MnCoS2 (P-4m2) was studied in rVV10, where its density of electronic states g(E) within roughly 0.2 eV on either side of the Fermi level equals 0.715 states/eV per atom, its mean Fermi speed equals 2.074 10⁵ m/s, its Hill-averaged shear modulus GH equals 26.09 GPa, its polycrystalline Young's modulus (Hill) equals 66.72 GPa, its stiffness matrix element C11 equals 136.9 GPa and its stiffness matrix element C12 equals 83.94 GPa. PtAl5 (I4/mcm) was studied in r2SCAN meta-GGA, where its density of electronic states g(E) within roughly 0.4 eV on either side of the Fermi level equals 0.226 states/eV per atom.